Calculated properties

| Formula | Symmetry | Functional | Lowest optical phonon at the zone centre (negative if imaginary) [cm⁻¹] |
|---|---|---|---|
| Cs₃Nb₂S₁₁ | C2/c, monoclinic | PBEsol | 20.81 |